First-principles data

Within r2SCAN, CePtSi2 (No. 63) is found to have a net magnetization of 0.00 Bohr magnetons per atom.
ordered RbGdTe0.5S1.5 (No. 156) was studied in r²SCAN+rVV10, where its net magnetization equals 0.00 Bohr magnetons per atom.